Relaxed structures from a DFT study of SiH3 adsorbed on Ru/Si-terminated CsCl-type RuSi(110) precovered with 8.2 CH3 per nm²

They can include metastable forms and reference structures, such as a clean host or a free molecule. Learned potentials proposed many of the starting structures, and made any amorphous part.

A slab (C8H27Ru32Si33), relaxed in rev-vdW-DF2 with the first 32 atoms held:
100
Lattice="10.1525 0 0 -3.3842 9.5719 0 0 0 22.5" pbc="T T F"
Ru 0.846 1.196 6
Si 3.384 1.196 6
Ru 5.922 1.196 6
Si 8.46 1.196 6
Si 0 3.59 6
Ru 2.538 3.59 6
Si 5.076 3.59 6
Ru 7.614 3.59 6
Ru -0.846 5.982 6
Si 1.692 5.982 6
Ru 4.23 5.982 6
Si 6.768 5.982 6
Si -1.692 8.375 6
Ru 0.846 8.375 6
Si 3.384 8.375 6
Ru 5.922 8.375 6
Si 0 0 8.072
Ru 2.538 0 8.072
Si 5.076 0 8.072
Ru 7.614 0 8.072
Ru -0.846 2.393 8.072
Si 1.692 2.393 8.072
Ru 4.23 2.393 8.072
Si 6.768 2.393 8.072
Si -1.692 4.786 8.072
Ru 0.846 4.786 8.072
Si 3.384 4.786 8.072
Ru 5.922 4.786 8.072
Ru -2.538 7.179 8.072
Si 0 7.179 8.072
Ru 2.538 7.179 8.072
Si 5.076 7.179 8.072
Ru 0.892 1.191 10.041
Ru 7.592 3.581 10.043
Ru -0.869 6.04 10.047
Ru 5.912 8.359 10.045
Ru 5.939 1.169 10.078
Ru 2.551 3.558 10.134
Ru 4.193 5.962 10.051
Ru 0.865 8.373 10.09
Si 8.498 1.126 10.214
Si 3.366 1.173 10.185
Si -0.034 3.556 10.173
Si 5.09 3.604 10.159
Si 1.656 5.958 10.201
Si 6.771 6.024 10.241
Si 3.42 8.322 10.275
Si -1.764 8.382 10.291
Ru 9.308 2.33 12.092
Si 6.843 2.392 12.108
Ru 0.652 4.759 12.102
Si 3.408 4.876 12.089
Ru 2.606 0.029 12.22
Ru 4.312 2.382 12.15
Ru 5.899 4.76 12.171
Si -0.07 7.118 12.178
Ru 2.441 7.098 12.237
Si 1.686 9.562 12.154
Ru 7.58 7.178 12.313
Ru 4.18 9.539 12.259
Si 1.75 2.39 12.421
Si 8.37 4.696 12.913
Si 6.701 9.534 12.956
Si 5.036 7.117 13.14
H 4.343 2.26 13.885
C 1.459 3.354 14.092
H 1.032 4.404 14.056
Si 5.148 3.68 14.18
C 3.099 0.108 14.37
C 7.067 0.374 14.377
C 1.845 7.044 14.357
C -2.229 7.078 14.47
H 5.998 0.528 14.566
H 2.419 3.495 14.605
H 0.773 7.128 14.583
H 0.77 9.513 14.616
H 7.577 1.276 14.727
H 0.768 2.82 14.748
H -1.182 6.885 14.729
C -0.066 0.494 14.809
H 2.831 1.093 14.77
H 8.763 3.132 14.849
C 8.584 4.214 14.771
H 2.192 6.094 14.781
H 9.57 1.458 14.891
H 7.316 6.286 14.899
H 2.345 7.882 14.852
H -2.522 8.017 14.939
H -0.863 8.907 14.876
H 4.015 9.098 14.978
H 4.089 4.272 15.065
C 4.97 6.924 15.054
H 0.936 0.606 15.235
H 6.079 3.06 15.174
H -0.717 4.733 15.233
H 7.689 4.423 15.367
H 5.486 6.01 15.369
H 3.944 6.857 15.425
H 6.128 9.382 15.442
H 5.463 7.748 15.582

A slab (C8H27Ru32Si33), relaxed in rev-vdW-DF2 with the first 32 atoms held:
100
Lattice="10.1525 0 0 -3.3842 9.5719 0 0 0 22.5" pbc="T T F"
Ru 0.846 1.196 6
Si 3.384 1.196 6
Ru 5.922 1.196 6
Si 8.46 1.196 6
Si 0 3.59 6
Ru 2.538 3.59 6
Si 5.076 3.59 6
Ru 7.614 3.59 6
Ru -0.846 5.982 6
Si 1.692 5.982 6
Ru 4.23 5.982 6
Si 6.768 5.982 6
Si -1.692 8.375 6
Ru 0.846 8.375 6
Si 3.384 8.375 6
Ru 5.922 8.375 6
Si 0 0 8.072
Ru 2.538 0 8.072
Si 5.076 0 8.072
Ru 7.614 0 8.072
Ru -0.846 2.393 8.072
Si 1.692 2.393 8.072
Ru 4.23 2.393 8.072
Si 6.768 2.393 8.072
Si -1.692 4.786 8.072
Ru 0.846 4.786 8.072
Si 3.384 4.786 8.072
Ru 5.922 4.786 8.072
Ru -2.538 7.179 8.072
Si 0 7.179 8.072
Ru 2.538 7.179 8.072
Si 5.076 7.179 8.072
Ru 5.887 1.22 10.02
Ru 7.598 3.59 10.002
Ru -0.827 6.01 10.047
Ru 0.899 1.166 10.143
Si 8.457 1.171 10.108
Ru 2.567 3.576 10.127
Si 5.078 3.574 10.129
Ru 0.84 8.358 10.077
Si 3.416 1.154 10.229
Si -0.044 3.603 10.166
Si 1.667 5.997 10.244
Si 6.86 5.968 10.193
Ru 4.183 6.083 10.185
Ru 5.991 8.346 10.195
Si -1.666 8.356 10.243
Si 3.306 8.396 10.2
Ru 7.487 0.051 12.027
Ru 9.187 2.413 12.017
Si 6.784 2.385 12.061
Ru 0.733 4.711 12.12
Ru 5.912 4.71 12.104
Si 3.332 4.843 12.1
Ru 4.297 2.379 12.203
Si -0.014 7.152 12.179
Ru 2.612 0.012 12.272
Ru -2.464 7.056 12.274
Si 5.224 7.061 12.33
Si -3.247 9.474 12.293
Si 1.784 2.369 12.379
Ru 2.353 7.196 12.42
Si 8.312 4.61 13.018
Si 5.183 0.161 13.052
C 9.287 0.626 13.795
H 8.213 0.324 13.942
H 9.258 1.752 13.911
H 4.157 2.471 13.929
C 1.387 3.184 14.109
H 0.868 4.181 14.128
C 4.415 7.325 14.061
H 3.386 7.733 14.143
Si 5.045 3.876 14.15
C 2.48 0.17 14.443
C 1.37 6.824 14.395
C 7.484 7.149 14.443
H 0.306 6.566 14.497
H 4.426 6.388 14.629
H 5.03 8.06 14.592
H 9.767 0.316 14.741
H 0.723 2.536 14.693
H 2.322 3.341 14.659
H 1.446 0.218 14.796
H 2.991 1.067 14.808
H 1.951 5.979 14.79
H 6.778 6.391 14.798
H 7.128 8.126 14.779
C 5.628 0.385 14.923
C 8.503 4.333 14.921
H -1.697 6.979 14.922
H -0.444 8.856 14.899
H 6.181 1.332 15.006
H 3.969 4.547 14.972
H 1.532 7.707 15.021
H 8.592 3.259 15.141
H 5.915 3.311 15.23
H -0.75 4.83 15.316
H 2.9 9.169 15.316
H 7.645 4.71 15.488
H 4.758 0.46 15.59

A slab (C8H27Ru32Si33), relaxed in rev-vdW-DF2 with the first 32 atoms held:
100
Lattice="10.1525 0 0 -3.3842 9.5719 0 0 0 22.5" pbc="T T F"
Ru 0.846 1.196 6
Si 3.384 1.196 6
Ru 5.922 1.196 6
Si 8.46 1.196 6
Si 0 3.59 6
Ru 2.538 3.59 6
Si 5.076 3.59 6
Ru 7.614 3.59 6
Ru -0.846 5.982 6
Si 1.692 5.982 6
Ru 4.23 5.982 6
Si 6.768 5.982 6
Si -1.692 8.375 6
Ru 0.846 8.375 6
Si 3.384 8.375 6
Ru 5.922 8.375 6
Si 0 0 8.072
Ru 2.538 0 8.072
Si 5.076 0 8.072
Ru 7.614 0 8.072
Ru -0.846 2.393 8.072
Si 1.692 2.393 8.072
Ru 4.23 2.393 8.072
Si 6.768 2.393 8.072
Si -1.692 4.786 8.072
Ru 0.846 4.786 8.072
Si 3.384 4.786 8.072
Ru 5.922 4.786 8.072
Ru -2.538 7.179 8.072
Si 0 7.179 8.072
Ru 2.538 7.179 8.072
Si 5.076 7.179 8.072
Ru 5.933 1.179 9.989
Ru 7.67 3.583 10.029
Ru 0.822 8.38 10.004
Ru 0.827 1.15 10.075
Si 5.114 3.518 10.149
Ru 2.528 3.585 10.104
Ru -0.849 5.942 10.064
Si 8.377 1.196 10.224
Si -0.018 3.559 10.205
Si 1.602 6.016 10.209
Ru 4.121 6.009 10.209
Si 6.84 5.955 10.162
Ru 5.852 8.341 10.163
Si 3.449 1.161 10.252
Si -1.609 8.347 10.258
Si 3.304 8.402 10.254
Ru 6.047 4.622 12.044
Si 1.734 2.368 12.117
Ru 4.364 2.361 12.115
Si 6.75 9.557 12.122
Ru 7.362 0.137 12.237
Ru 9.305 2.292 12.211
Ru 0.839 4.718 12.211
Si -1.672 4.763 12.205
Si 3.211 5.019 12.227
Si 5.363 6.958 12.159
Ru -2.449 7.148 12.204
Ru 2.5 0.07 12.267
Ru 2.108 7.349 12.269
Si 4.935 0.158 13.122
Si 6.852 2.42 13.051
Si -0.155 6.943 13.221
C 4.225 4.424 13.743
Si 3.921 7.804 13.703
H 5.336 4.659 13.859
H 2.235 7.103 13.897
H 4.34 9.488 13.888
H 4.092 3.325 13.976
C 1.324 4.351 14.321
C 7.067 7.35 14.315
C 2.161 0.403 14.401
C -0.65 2.104 14.372
H 1.886 3.43 14.528
H 6.286 8.102 14.502
H 0.403 2.037 14.638
H 1.109 0.254 14.654
H 2.47 1.401 14.739
H 3.84 4.919 14.653
H 1.899 5.19 14.721
H 6.709 6.383 14.698
H 8.988 1.213 14.754
C 6.69 2.805 14.938
H 9.092 2.99 14.86
H 0.38 4.285 14.86
H -2.228 7.664 14.902
C 5.082 0.144 15.047
H -0.633 9.25 14.955
H 7.147 3.788 15.139
C -0.173 6.773 15.14
H 4.089 7.564 15.168
H 5.642 2.851 15.253
H 6.129 0.241 15.357
H -0.825 5.927 15.411
H 4.524 0.964 15.516
H 0.828 6.567 15.534
H 1.318 8.776 15.466
H 7.192 2.066 15.574
H -0.556 7.646 15.68

A slab (C8H27Ru32Si33), relaxed in rev-vdW-DF2 with the first 32 atoms held:
100
Lattice="10.1525 0 0 -3.3842 9.5719 0 0 0 22.5" pbc="T T F"
Ru 0.846 1.196 6
Si 3.384 1.196 6
Ru 5.922 1.196 6
Si 8.46 1.196 6
Si 0 3.59 6
Ru 2.538 3.59 6
Si 5.076 3.59 6
Ru 7.614 3.59 6
Ru -0.846 5.982 6
Si 1.692 5.982 6
Ru 4.23 5.982 6
Si 6.768 5.982 6
Si -1.692 8.375 6
Ru 0.846 8.375 6
Si 3.384 8.375 6
Ru 5.922 8.375 6
Si 0 0 8.072
Ru 2.538 0 8.072
Si 5.076 0 8.072
Ru 7.614 0 8.072
Ru -0.846 2.393 8.072
Si 1.692 2.393 8.072
Ru 4.23 2.393 8.072
Si 6.768 2.393 8.072
Si -1.692 4.786 8.072
Ru 0.846 4.786 8.072
Si 3.384 4.786 8.072
Ru 5.922 4.786 8.072
Ru -2.538 7.179 8.072
Si 0 7.179 8.072
Ru 2.538 7.179 8.072
Si 5.076 7.179 8.072
Ru 0.831 1.224 10.019
Ru 7.626 3.513 10.04
Ru 2.531 3.616 10.043
Ru 4.253 5.934 10.027
Ru 5.911 8.374 9.99
Ru -0.824 5.968 10.055
Si 3.272 1.199 10.214
Ru 5.832 1.19 10.152
Si 8.541 1.16 10.238
Si 5.041 3.569 10.162
Si 1.673 5.965 10.191
Si 6.767 5.976 10.184
Si 3.411 8.34 10.155
Si -1.76 8.357 10.197
Ru 0.806 8.378 10.166
Si -0.001 3.559 10.317
Si 6.902 2.382 12.074
Ru 5.928 4.632 12.143
Si 3.356 4.826 12.111
Ru 2.651 7.134 12.051
Ru 7.483 7.131 12.109
Ru 4.306 9.463 12.095
Ru -1.03 9.562 12.136
Si 4.944 0.103 12.195
Ru 4.044 2.435 12.215
Ru 9.312 2.372 12.317
Ru 0.849 4.838 12.258
Si -0.063 7.125 12.344
Si 8.43 4.785 12.926
Si 5.009 6.976 12.914
Si 6.674 9.465 12.927
Si 1.659 2.286 13.089
H 6.972 0.019 13.942
H 4.269 2.144 13.879
C 2.493 9.266 13.851
H -0.714 9.108 14.045
Si 5.237 3.522 14.148
C -0.336 8.033 14.057
H 2.477 8.209 14.18
C 1.24 5.139 14.401
C 8.992 2.361 14.482
H -1.087 7.503 14.646
H 0.583 8.1 14.647
H 5.409 0.297 14.65
H 7.927 2.347 14.733
H 2.29 4.959 14.657
H 0.992 6.149 14.742
C 8.142 5.245 14.779
H 7.512 6.145 14.81
C 4.643 6.927 14.814
C 6.835 9.047 14.814
H 9.438 1.477 14.925
H 7.074 7.983 14.934
C 1.964 2.204 14.994
H 6.138 2.682 15.013
H -0.702 3.232 14.952
H 0.639 4.424 14.969
H 3.772 6.28 14.986
H 2.553 1.297 15.204
H 4.384 4.176 15.191
H 4.413 7.913 15.234
H 0.865 0.043 15.302
H 2.579 3.055 15.306
H 7.56 4.447 15.262
H -1.105 5.421 15.374
H 5.482 6.499 15.381
H 5.902 9.219 15.365
H 1.067 2.193 15.624

A slab (C8H24Ru32Si32), relaxed in rev-vdW-DF2 with the first 32 atoms held:
96
Lattice="10.1525 0 0 -3.3842 9.5719 0 0 0 22.5" pbc="T T F"
Ru 0.846 1.196 6
Si 3.384 1.196 6
Ru 5.922 1.196 6
Si 8.46 1.196 6
Si 0 3.59 6
Ru 2.538 3.59 6
Si 5.076 3.59 6
Ru 7.614 3.59 6
Ru -0.846 5.982 6
Si 1.692 5.982 6
Ru 4.23 5.982 6
Si 6.768 5.982 6
Si -1.692 8.375 6
Ru 0.846 8.375 6
Si 3.384 8.375 6
Ru 5.922 8.375 6
Si 0 0 8.072
Ru 2.538 0 8.072
Si 5.076 0 8.072
Ru 7.614 0 8.072
Ru -0.846 2.393 8.072
Si 1.692 2.393 8.072
Ru 4.23 2.393 8.072
Si 6.768 2.393 8.072
Si -1.692 4.786 8.072
Ru 0.846 4.786 8.072
Si 3.384 4.786 8.072
Ru 5.922 4.786 8.072
Ru -2.538 7.179 8.072
Si 0 7.179 8.072
Ru 2.538 7.179 8.072
Si 5.076 7.179 8.072
Ru 0.84 1.214 10.017
Ru 4.225 5.937 10.027
Ru 5.908 8.375 9.979
Ru 5.899 1.119 10.115
Ru 7.631 3.52 10.097
Ru 2.515 3.622 10.056
Ru -0.865 5.891 10.147
Si 6.726 5.995 10.146
Ru 0.758 8.327 10.099
Si 8.529 1.149 10.235
Si 3.324 1.209 10.201
Si 5.055 3.576 10.157
Si 1.685 5.973 10.164
Si -1.752 8.409 10.201
Si 3.432 8.354 10.15
Si 0.042 3.527 10.278
Ru 2.575 7.186 12.035
Ru 2.437 0.022 12.135
Ru 4.225 2.392 12.094
Si 6.781 2.42 12.098
Ru 5.894 4.825 12.092
Ru 7.421 7.231 12.054
Ru 4.317 9.481 12.12
Ru 0.926 4.83 12.23
Si 3.437 4.793 12.172
Si 5.124 0.027 12.293
Ru 9.3 2.361 12.277
Si -1.555 4.739 12.277
Si 0.012 7.188 12.329
Si 4.971 7.146 12.828
Si 1.693 2.333 12.922
Si 6.745 9.531 12.985
C 7.613 5.385 13.827
H 6.589 4.951 14.046
H 7.507 6.493 13.991
C 5.896 0.166 14.102
H 7.026 0.256 14.097
C -0.271 7.981 14.087
H -0.671 9.043 14.096
C 8.841 2.573 14.422
C 1.051 5.257 14.377
H 5.556 1.091 14.598
H 7.824 2.939 14.627
H 1.675 6.139 14.589
H 8.21 5.028 14.683
C 4.676 6.885 14.729
H -1.009 7.41 14.658
H 0.656 8.027 14.668
H 2.299 8.872 14.742
C 2.302 2.293 14.771
H 0.063 5.44 14.82
H 8.93 1.609 14.926
H 3.085 3.051 14.938
H -0.591 3.27 14.87
H 1.508 4.414 14.896
H 4.022 6.012 14.875
C 6.831 9.28 14.902
H 2.739 1.313 15.007
H -2.837 8.325 15.147
H 4.194 7.755 15.199
H 5.613 6.695 15.273
H 5.828 9.252 15.349
H 0.63 0.503 15.403
H 1.487 2.483 15.488
